Simulation summary

LDA run on SrPd₂Al in Pmmn, orthorhombic, (010) slab, 6.9 Å thick film finished: calculated band gap = 0.0 eV
SCAN run on K₂Sn₃Te₅ in C2/m, monoclinic (remark: doubtful: it includes the strain energy of another functional's geometry) finished: formation energy = -0.5 eV/atom
HSE run on LaScSn₆ in P4/mmm, tetragonal, neutral Sc-on-Sn antisite (Sc(Sn)) (next to 4 Sc and 8 Sn), 32-atom supercell, referenced to the pure elements (remark: doubtful: it includes the strain energy of another functional's geometry) finished: formation energy = -1.5 eV
HISS run on Ru₂Al₃ in I4/mmm, tetragonal, As at the Ru position (As(Ru)), dopant: As, 25% finished: density of states within about 0.4 eV of the Fermi level = 0.149 states/eV per atom
HSE run on CdZn3S3Se in Pma2, Cu substituting for Cd, 1 in 4 finished: calculated widest gap near the Fermi level = 2.457 eV, calculated gap between filled and empty levels = 0.000 eV
HSE run on Ga₅Al₃P₈ in Pmm2, orthorhombic finished: calculated widest gap near the Fermi level = 2.163 eV, calculated gap between filled and empty levels = 2.163 eV
GGA-PBEsol run on Fe₂Co₂Ge, (0001)-cut slab, roughly 12 angstroms thick, using the ordered phase's crystallographic axes, outermost iron atoms replaced by ruthenium finished: work function = 4.3 eV
r²SCAN run on MgBi4O8 in P-1 finished: formation energy = -1.4 eV/atom
PET-OMat-S (machine-learned potential) run on MoCo₃Si₃Ge in P1, triclinic finished: formation energy = -0.3 eV/atom
HSE run on Y2IrAl3 in P63/mmc, La substituting for Y, 1 in 12 finished: density of states within about 0.4 eV of the Fermi level = 0.299 states/eV per atom
GGA-PBEsol run on ZrRh₂Cu in P4/mmm, tetragonal, neutral interstitial C (Cᵢ), 32-atom supercell, referenced to the pure elements (remark: doubtful) finished: formation energy = -0.7 eV
HSE run on NbMo5 in C2/m finished: density of states within about 0.4 eV of the Fermi level = 0.446 states/eV per atom
BEEF-vdW run on RhCu₂In in P4/mmm, tetragonal, Ge at the In position (Ge(In)), 1 in every 8 substituted finished: density of states within about 0.4 eV of the Fermi level = 0.283 states/eV per atom
r2SCAN+rVV10 run on YNi₂Al₃ in P6/mmm, hexagonal, Si at the Al position (Si(Al)) (site 1 of 2), 1 in every 18 substituted finished: density of states within about 0.4 eV of the Fermi level = 0.430 states/eV per atom
r²SCAN run on Ta₄FePt in P4/mcc, tetragonal finished: volume = 17 Å³/atom
GGA-PBEsol run on SnGe in P1̄, triclinic, In at the Sn position (In(Sn)) (site 2 of 3), 1 in every 12 substituted finished: substitution energy = 0.3 eV